Computed values

Task: estimate the DFT-PBE result for a substitutional Sn impurity at the Ti site (next to 2 C and 4 N) in Ti2CN (No. 123) (1 in 16).
Answer: substitution energy 6.24 eV

Task: estimate the DFT (LDA) result for Bi substituting for Se in TiSnS3Se (P3m1) (1 in 4) (remark: doubtful: it includes the strain energy of another functional's geometry).
Answer: substitution energy 1.61 eV

Task: estimate the DFT-PBEsol result for a substitutional Ge impurity at the Al site (site 1 of 3) in InAl3O6 (No. 146) (1 in 12) (remark: doubtful).
Answer: substitution energy 5.56 eV

Task: estimate the DFT-PBEsol result for a substitutional W impurity at the Mo site in beta-molybdenum digermanide (No. 139) (under +1% of biaxial strain in the (001) plane, 1 in 9).
Answer: substitution energy 0.63 eV

Task: estimate the DFT-PBE result for a substitutional B impurity at the C site (site 2 of 2) in HfC (hafnium monocarbide) (No. 186) (1 in 16) (remark: doubtful).
Answer: substitution energy 2.43 eV

Q: What does PET-OMAD-S (machine-learned potential) give for a substitutional As impurity at the Ge site in B20 cobalt monogermanide (No. 198) (1 in 16)?
A: The substitution energy is 0.42 eV.

Q: What does DFT-PBEsol give for a substitutional S impurity at the N site in Ti2AlN (No. 194) (1 in 8)?
A: The substitution energy is 2.63 eV.

Task: estimate the revPBE result for a substitutional Hf impurity at the Sc site in ScGe2SbTe5 (No. 156) (1 in 4) (remark: doubtful: it includes the strain energy of another functional's geometry).
Answer: substitution energy 1.36 eV